Computed values

| crystal | space group | method | remark | result |
|---|---|---|---|---|
| CrFeGe | P-62m | DFT (r2SCAN) | doubtful: it includes the strain energy of another functional's geometry | formation energy per atom 0.16 eV/atom |
| ErFe3C3 | P63/mmc | DFT-PBE | - | volume 10.7 Å³/atom |